Calculated properties

When TiWSi2 [P4mm, no. 99] is calculated with PET-OMAD-S (machine-learned potential), the shear modulus (Hill average) is 93.67 GPa, the Young's modulus (Hill average) is 239.8 GPa, the elastic constant C11 is 257.4 GPa, the elastic constant C12 is 133.8 GPa, the elastic constant C13 is 125.3 GPa and the elastic constant C33 is 364.4 GPa.
We ran PET-OMat-S (machine-learned potential) on Pb3CdSnS5 [R3m] and found that its shear modulus (Hill average) is 20.37 GPa, its Young's modulus (Hill average) is 54.47 GPa, its elastic constant C11 is 76.49 GPa, its elastic constant C12 is 43.91 GPa, its elastic constant C13 is 44.68 GPa and its elastic constant C33 is 82.28 GPa.
When LaPbS2F [P4/nmm, no. 129] is calculated with PET-MAD-S 1.6 (machine-learned potential) (remark: doubtful: the cell is unstable against strain in DFT), the shear modulus (Hill average) is 10.49 GPa, the Young's modulus (Hill average) is 29.60 GPa, the elastic constant C11 is 101.8 GPa, the elastic constant C12 is 46.00 GPa, the elastic constant C13 is 34.47 GPa and the elastic constant C33 is 73.00 GPa.
When PdK2H6 [Fm-3m, no. 225] is calculated with PBEsol, the shear modulus (Hill average) is 9.21 GPa, the Young's modulus (Hill average) is 23.42 GPa, the elastic constant C11 is 28.89 GPa, the elastic constant C12 is 11.10 GPa and the elastic constant C44 is 9.43 GPa.
When ordered Ta1.5Nb0.5N [P3m1, no. 156] is calculated with PET-OMat-S (machine-learned potential), the shear modulus (Hill average) is 80.11 GPa, the Young's modulus (Hill average) is 216.7 GPa, the elastic constant C11 is 358.5 GPa, the elastic constant C12 is 157.3 GPa, the elastic constant C13 is 196.2 GPa and the elastic constant C33 is 398.8 GPa.
When MoScMgO4 [Imma, no. 74] is calculated with SevenNet-0 (machine-learned potential) (remark: doubtful: it relaxed to a cell whose proportions differ from the given one's by over 8%), the shear modulus (Hill average) is 37.78 GPa, the Young's modulus (Hill average) is 102.8 GPa, the Poisson's ratio (Hill average) is 0.361, the longitudinal speed of sound in a polycrystal is 6.305 km/s, the transverse speed of sound in a polycrystal is 2.938 km/s and the elastic Debye temperature is 425.3 K.
When CaLa2InN [P4/mmm] is calculated with PET-OMat-S (machine-learned potential), the shear modulus (Hill average) is 41.14 GPa, the Young's modulus (Hill average) is 100.1 GPa, the elastic constant C11 is 118.7 GPa, the elastic constant C12 is 30.93 GPa, the elastic constant C13 is 34.31 GPa and the elastic constant C33 is 95.28 GPa.
When LaBr2Cl [Cmcm] is calculated with HSE06, the shear modulus (Hill average) is 5.76 GPa, the Young's modulus (Hill average) is 14.59 GPa, the highest zone-centre vibration of the computed cell is 227.9 cm⁻¹, the Poisson's ratio (Hill average) is 0.266, the longitudinal speed of sound in a polycrystal is 2.100 km/s and the transverse speed of sound in a polycrystal is 1.186 km/s.
We ran PET-OMAD-S (machine-learned potential) on ordered Sn0.25Si0.375Ge0.375 [Pm, no. 6] and found that its shear modulus (Hill average) is 33.37 GPa, its Young's modulus (Hill average) is 85.08 GPa, its highest zone-centre vibration of the computed cell is 373.0 cm⁻¹, its energy of mixing from SnGe3 and SnSi3 in the R3m structure is 14.34 meV/atom, its Poisson's ratio (Hill average) is 0.275 and its Vickers hardness (empirical estimate) is 5.039 GPa.
We ran SevenNet-l3i5 (machine-learned potential) on Zn6HfMg2 [P6/mmm, no. 191] and found that its shear modulus (Hill average) is 19.82 GPa, its Young's modulus (Hill average) is 54.19 GPa, its elastic constant C11 is 109.3 GPa, its elastic constant C12 is 64.64 GPa, its elastic constant C13 is 46.18 GPa and its elastic constant C33 is 87.22 GPa.
We ran MACE-MPA-0 (machine-learned potential) on SnAl5Fe4Mn2 [Imm2, no. 44] and found that its shear modulus (Hill average) is 51.30 GPa, its Young's modulus (Hill average) is 131.5 GPa, its highest zone-centre vibration of the computed cell is 329.1 cm⁻¹, its energy of mixing from MnFe2Sn3 and MnFe2Al3 in the Cmmm structure is 11.39 meV/atom, its Poisson's ratio (Hill average) is 0.282 and its longitudinal speed of sound in a polycrystal is 5.706 km/s.
When NiWTa2 [P4/mmm, no. 123] is calculated with EAM (force field), the shear modulus (Hill average) is 73.63 GPa, the Young's modulus (Hill average) is 194.2 GPa, the elastic constant C11 is 241.8 GPa, the elastic constant C12 is 148.8 GPa, the elastic constant C13 is 145.9 GPa and the elastic constant C33 is 244.8 GPa.
When Cu2SiSeTe2 [Cmc21, no. 36] is calculated with PET-OMat-S (machine-learned potential), the shear modulus (Hill average) is 22.91 GPa, the Young's modulus (Hill average) is 60.23 GPa, the Poisson's ratio (Hill average) is 0.314, the longitudinal speed of sound in a polycrystal is 3.929 km/s, the transverse speed of sound in a polycrystal is 2.045 km/s and the elastic Debye temperature is 233.9 K.
When Al3Gd2LaTe6 [P1, no. 1] is calculated with r2SCAN, the shear modulus (Hill average) is 34.84 GPa, the Young's modulus (Hill average) is 85.36 GPa, the highest zone-centre vibration of the computed cell is 293.0 cm⁻¹, the largest spin moment on one atom is 7.105 μB, the energy of mixing from LaAlTe2 and GdAlTe2 in the Pm structure is 4.077 meV/atom and the Poisson's ratio (Hill average) is 0.225.
When Zn2CdMgO4 [R3m, no. 160] is calculated with MACE-MPA-0 (machine-learned potential), the shear modulus (Hill average) is 31.02 GPa, the Young's modulus (Hill average) is 85.00 GPa, the elastic constant C11 is 154.1 GPa, the elastic constant C12 is 85.05 GPa, the elastic constant C13 is 81.42 GPa and the elastic constant C33 is 179.6 GPa.
When InAuMg4 [I422, no. 97] is calculated with PET-OMat-S (machine-learned potential), the shear modulus (Hill average) is 11.19 GPa, the Young's modulus (Hill average) is 31.24 GPa, the elastic constant C11 is 56.74 GPa, the elastic constant C12 is 50.78 GPa, the elastic constant C13 is 36.39 GPa and the elastic constant C33 is 89.64 GPa.
When La2SmO4Br [P4/mmm, no. 123] is calculated with MACE-MPA-0 (machine-learned potential), the shear modulus (Hill average) is 18.77 GPa, the Young's modulus (Hill average) is 50.52 GPa, the elastic constant C11 is 151.3 GPa, the elastic constant C12 is 51.43 GPa, the elastic constant C13 is 16.62 GPa and the elastic constant C33 is 68.89 GPa.
We ran PBEsol on CuBaO4 [P-1, no. 2] and found that its shear modulus (Hill average) is 19.11 GPa, its Young's modulus (Hill average) is 51.26 GPa, its Poisson's ratio (Hill average) is 0.342, its longitudinal speed of sound in a polycrystal is 3.912 km/s, its transverse speed of sound in a polycrystal is 1.919 km/s and its elastic Debye temperature is 265.4 K.
When Mo2WS2Se4 [Cm, no. 8] is calculated with PET-MAD-S 1.6+D3(BJ) (machine-learned potential), the shear modulus (Hill average) is 32.63 GPa, the Young's modulus (Hill average) is 78.97 GPa and the Poisson's ratio (Hill average) is 0.210.
We ran MACE-MPA-0 (machine-learned potential) on V2SrO6 [C2/m, no. 12] and found that its shear modulus (Hill average) is 14.65 GPa, its Young's modulus (Hill average) is 40.38 GPa, its Poisson's ratio (Hill average) is 0.378, its longitudinal speed of sound in a polycrystal is 4.996 km/s, its transverse speed of sound in a polycrystal is 2.209 km/s and its elastic Debye temperature is 285.7 K.
We ran SevenNet-l3i5 (machine-learned potential) on GaPt2Mg4Ge [P-6m2, no. 187] and found that its shear modulus (Hill average) is 18.67 GPa, its Young's modulus (Hill average) is 52.02 GPa, its elastic constant C11 is 136.0 GPa, its elastic constant C12 is 106.2 GPa, its elastic constant C13 is 48.70 GPa and its elastic constant C33 is 94.72 GPa.
When CuAgS4O10 [P-1] is calculated with rVV10, the shear modulus (Hill average) is 5.17 GPa, the Young's modulus (Hill average) is 14.16 GPa and the Poisson's ratio (Hill average) is 0.370.
We ran Stillinger-Weber (force field) on HgCd3STe3 [P3m1, no. 156] and found that its shear modulus (Hill average) is 21.27 GPa, its Young's modulus (Hill average) is 55.36 GPa, its elastic constant C11 is 76.11 GPa, its elastic constant C12 is 33.05 GPa, its elastic constant C13 is 29.77 GPa and its elastic constant C33 is 81.32 GPa.
We ran r²SCAN+rVV10 on CsHSe [Pm, no. 6] and found that its shear modulus (Hill average) is 6.29 GPa, its Young's modulus (Hill average) is 16.66 GPa, its Poisson's ratio (Hill average) is 0.324, its longitudinal speed of sound in a polycrystal is 2.415 km/s and its transverse speed of sound in a polycrystal is 1.232 km/s.